Computed values

Crystal; Symmetry; Method; Alloy formation enthalpy from the P63mc parent compounds InSb and AlSb [meV per atom]
In5AlSb6; P31m, trigonal; PBEsol0; 1.050